First-principles data

amorphous Ga-Zn-O with Ga:Zn = 1:5, H atom (of a hydroxyl; nearest O at 0.987 and 1.68 Å; its O has Ga at 1.84 Å (which has 4 O), Zn at 2.03 Å (4 O)) at interstitial H (charge +1; as a hydroxyl; nearest metals Zn at 2.3 Å, Zn at 2.4 Å, Zn at 2.4 Å, Ga at 2.6 Å and Zn at 3.1 Å) by LAK on r2SCAN geometries (remark: such values missed their lab check, which had only other elements; a learned potential made the glass; includes a lasting rearrangement of the glass) => ²H QCC (C_Q) 0.222 MHz, electric-field-gradient (EFG) asymmetry η 0.09
Mg-doped Ge (Fd-3m, 6.8×10²⁰ cm⁻³, 1.56 at.% substitutional Mg), periodic arrangement of neutral dopant atoms, cell size and shape as in the undoped r2SCAN bulk by r2SCAN meta-GGA (remark: not checked against measurements) => calculated bandgap variation arising from impurity-induced lattice strain alone -0.023 eV
RuCl2(CO)3 on B-precovered Ru(0001) (23.6 B/nm²), 1.02 nm² cell by rev-vdW-DF2 (remark: this method missed its lab check on clean surfaces; the surface itself rearranges; the layer has a lower arrangement that the search missed; the search may have missed a lower arrangement of the layer) => chemisorption or physisorption energy (negative if bound) -2.60 eV
chlorinated monoclinic HfO<sub>2</sub>(-111) surface at a Cl coverage of 9.2 nm⁻², reaction Hf* + 4 Cl* + 2 PF3(g) → Hf vacancy + HfCl4(PF3)2(g) at a top Hf atom (originally bonded to 4 O and 3 Cl), cell area 1.31 nm² by RPBE//r2SCAN+rVV10 (remark: not checked against measurements; includes the strain of a crowded layer; may include a rearrangement of the surface) => total reaction energy per atom removed -2.10 eV
Al7BN8 (Cm), Ce on Al's site, an ordered alloy, on the 4b site with 4 N neighbours at a mean 1.90 Å, with the pure elements as reservoirs by rev-vdW-DF2 with HSE06 band edges (remark: not converged with the cell's size; not checked against measurements) => E<sub>form</sub> (E<sub>F</sub> at midgap) 2.52 eV, lowest-formation-energy charge state at midgap 1 e
amorphous indium gallium zinc oxide with an atomic ratio of In:Ga:Zn = 10:1:1, O atom (bonded to 2 In and 1 Zn; 2.71 Å from the defect) at an O vacancy holding one H (charge -1; as H on metal; the missing O was bonded to 3 In and 1 Zn; nearest metals In at 2.1 Å, In at 2.1 Å, Zn at 2.2 Å, In at 2.6 Å and Zn at 3.7 Å) by LAK on r2SCAN geometries (remark: such values missed their lab check; a learned potential made the glass; it may ionize in a larger cell; metals trap two of the electrons, and in HSE06 such forms are almost never as stable as charge +1) => ¹⁷O QCC (C_Q) 3.93 MHz
PtCoO<sub>2</sub> (platinum cobalt oxide) (R-3m), delafossite structure, in shear on (0001) along [01-10], other stresses relaxed by RPBE (remark: not checked against measurements) => engineering shear strain γ at the ideal shear strength 35 %
dimerized Si(100) (2×1) fully covered by NH<sub>2</sub>/H pairs, one per dimer, with the NH<sub>2</sub> groups in line along one side of the row, surface N atom (bonded to 2 H and Si, and to Al of the adsorbate; donating an H bond to N; 0.1 Å below the adsorbate-free surface's top heavy atom) beside intact adsorbed AlMe3, adsorption density 0.85 nm⁻² by r2SCAN+rVV10 => shortest N-H bond distance 1.02 Å, longest N–H bond length 1.03 Å, N–Si bond length 1.82 Å, interatomic distance of the N-Al bond (substrate to adsorbate) 2.04 Å, d(H···N) of the donated H-bond 2.23 Å
NiCp(NO) adsorbed on Si-terminated NiSi2(111) precovered with 2.6 N(CH3)2 per nm², A = 1.15 nm² by rev-vdW-DF2 => net charge of the adsorbed species by Bader analysis -1.77 e, adsorption-induced work function change 0.13 eV, highest harmonic vibrational frequency of the adsorbate 3161 cm^-1
gaseous RhI, name: rhodium monoiodide by binary-encounter-Bethe (BEB) theory on Hartree-Fock orbitals with an ωB97M-V threshold (remark: not checked against measurements; its ionization threshold is unsure) => electron-impact total ionization cross section (TICS) at 10 eV 0.878 Å², electron-impact total ionization cross section (TICS) at 12 eV 2.27 Å²
reaction SiH<sub>3</sub>CH<sub>3</sub>* → CH<sub>3</sub>* + SiH<sub>3</sub>* on Ni/Si-terminated NiSi(111) precovered with 2.6 PF<sub>3</sub> per nm², A = 1.16 nm² by harmonic transition-state theory on RPBE//rev-vdW-DF2 => common logarithm of the rate constant of the back reaction in s⁻¹ per site, at 300 °C and unit coverages -12.2, log10 of the reactive sticking coefficient at 300 °C, neglecting site blocking by the layer -23.3
polar Pca2₁ phase of HfO<sub>2</sub> with 6.25 cat.% La and compensating vacancies on 1.56% of O sites, Hf<sub>30</sub>La<sub>2</sub>O<sub>63</sub> SQS (one configuration), (001) film strained biaxially by +3%, collective polarization reversal, anions crossing the cation planes, Pbcm-mediated by GGA-PBEsol (remark: not checked against measurements) => polarisation switching barrier 166.8 meV per formula unit, total energy change on polarization reversal with the dopant configuration frozen 7.8 meV per formula unit, half of the polarisation reversal 2P_s along the c-axis 73.7 μC cm⁻²
InSb:S (F-43m, N_S = 9.0×10²⁰ cm⁻³, 6.25% of Sb sites), without spin-orbit coupling, r2SCAN+rVV10 cell size and shape kept as before doping, periodically spaced neutral dopants by TASK on r2SCAN geometries (remark: not checked against measurements) => calculated forbidden energy gap of the dopant-free host 0.403 eV
the reaction CH3CN* → CH2CN* + H* on Al/Co-terminated CoAl(110) precovered with 14.3 Al per nm², 0.91 nm² cell by rev-vdW-DF2 (remark: this method missed its lab check on clean surfaces' barriers) => forward activation barrier from the adsorbed reactant 0.97 eV, reverse barrier height, E<sub>b</sub>,rev, from products at infinite separation on the surface 1.29 eV, TS energy vs. gas-phase reactant -0.42 eV, coverage-induced shift of the transition-state energy from its clean-surface value, both relative to the gas phase 0.34 eV
alpha-Al2O3 (R-3c), Si on Al's site next to Zr on Al's site, in its lowest form at each charge by HSE06 hybrid DFT (remark: not checked against measurements) => lowest eigenvalue of the elastic dipole tensor in charge state -2, with the Fermi level at the VBM (positive for lattice expansion) 16.2 eV, intermediate principal value of the elastic dipole tensor (positive = expansive) for charge state -2, Fermi level at the VBM 57.6 eV, maximum principal elastic dipole, charge -2, E<sub>F</sub> − E<sub>VBM</sub> = 0 (positive for expansion) 57.6 eV
amorphous In-Ga-O with In:Ga = 1:1, O atom (bonded to 3 Ga; 3.78 Å from the defect) at interstitial H (charge +1; as a hydroxyl; nearest metals Ga at 2.4 Å, Ga at 2.4 Å, In at 2.8 Å, In at 2.9 Å and Ga at 3.0 Å) by r2SCAN meta-GGA (remark: not checked against measurements; a learned potential made the glass; includes a lasting rearrangement of the glass; without the cell's charged background, about 0.2 eV higher per unit of positive charge; with the core hole its sign may differ) => O 1s XPS binding energy shift (initial-state approximation) referenced to the mean of all O sites in the defect-free film 0.55 eV, defect-induced initial-state shift in the O 1s binding energy of the same atom 0.20 eV
monoclinic HfO2(001) between TaC(001) electrodes, O atom (bonded to 3 Hf at 2.11 to 2.25 Å and 1 Ta at 2.23 Å; 3.8 Å from the defect's centre; 2.2 Å into the monoclinic HfO2(001) from the electrode's outer plane) at an O vacancy (2.1 Å into the monoclinic HfO2(001) from the electrode's outer plane) in a stack by r2SCAN ΔSCF (remark: atoms' shifts narrowly missed their lab check; one small model of the interface; the stack has a lower, rebuilt form; atoms move off their sites; the shift's zero is unsure by a few tenths of an eV) => binding-energy shift of the O 1s photoelectron line from its mean position in defect-free m-HfO<sub>2</sub>(001) at 3–5.5 Å from the metal -0.38 eV
the reaction BH2Cl* → BHCl* + H* on Mo(111) by harmonic transition-state theory on r2SCAN+rVV10//rev-vdW-DF2 (remark: the same calculation in rev-vdW-DF2 missed its lab check on barriers; the barrier may be far too high, as the path may not begin at the reactant's lowest pose; a reactant or product has no intact minimum) => log10 k<sub>f</sub>(200 °C) in s⁻¹ 10.3
adsorbed SiH<sub>3</sub>SiHSiH<sub>3</sub> on the Si-terminated (10-12) surface of NbSi<sub>2</sub> at a preadsorbed Si coverage of 13.7 atoms nm⁻², A = 1.53 nm² by optB88-vdW//rev-vdW-DF2 (remark: the same calculation in rev-vdW-DF2 missed its lab check on clean surfaces; the layer has a lower arrangement that the search missed) => formation energy relative to SiH<sub>4</sub>(g) and H<sub>2</sub>(g) -1.04 eV
bare 4H-SiC(11-20) surface, etch step CH2F2(g) → CH2 (on 1 Si) + 2 F (each on 1 Si) (CH2F2 breaking its C-F bond), cell area 1.07 nm² by rev-vdW-DF2//r2SCAN+rVV10 (remark: not checked against measurements; a lower path may exist; a spin crossing wasn't calculated; its electronic state is in doubt) => energy barrier from the adsorbed state 0.38 eV, transition state energy with respect to the separated reactants -0.11 eV, activation energy of the reverse reaction 2.83 eV, maximum energy climb along the reaction path, from any state to a later one 0.38 eV
C dangling bond (backed by three C, a C on a Si site of the top layer) with added S near the interface of SiO2 on the polar faces of 4H-SiC (model 4), in the 4H-SiC, 1.1 Å away from interface 1 with SiO<sub>2</sub>, Si face (0001) by HISS (remark: one site in one model; shallow levels aren't counted; a lower structure may be missing; a nearby site is lower; a lower state of another sort isn't counted; its depth differs with its charge) => equilibrium charge state for E<sub>F</sub> = E<sub>VBM</sub> of 4H-SiC 1 e, equilibrium charge state at E<sub>F</sub> = E<sub>C</sub> in 4H-SiC -1 e
an O vacancy with added 2 H near the interface of monoclinic HfO2(001) on amorphous SiO2, 2.5 Å into the monoclinic HfO2 from interface 1 by TASK (remark: one site in one model; shallow levels aren't counted; the passivant doesn't stay bonded at the defect; its depth differs with its charge) => favoured charge state with the Fermi level at the valence band edge of monoclinic HfO<sub>2</sub> 4 e, lowest-formation-energy charge state for E<sub>F</sub> at the conduction band edge of m-HfO<sub>2</sub> -2 e
amorphous Ga<sub>2</sub>O<sub>3</sub>, O atom (bonded to 3 Ga; 3.08 Å from the defect) at an O vacancy (charge +2; the missing O was bonded to 3 Ga; nearest metals Ga at 1.9 Å, Ga at 1.9 Å, Ga at 2.0 Å, Ga at 3.1 Å and Ga at 3.2 Å) by HSE06 on r2SCAN geometries (remark: such values missed their lab check; a learned potential made the glass) => ¹⁷O QCC (C_Q) 4.74 MHz
clean In<sub>0.5</sub>Ga<sub>0.5</sub>As(110), C atom (in CH3; bonded to 3 H, and to Ga of the surface) of reacted GaMe3 (split into C2H6Ga (on As) and CH3 (on Ga)), adsorption density 0.69 nm⁻² by PBEsol ΔSCF on r2SCAN+rVV10 geometries (remark: its lab check passed, but had no case like this; the alloy is an ordered stand-in; other products may be lower) => C 1s binding energy (referenced to the vacuum level of the adsorbate-free surface, calibrated to one measured line) 288.01 eV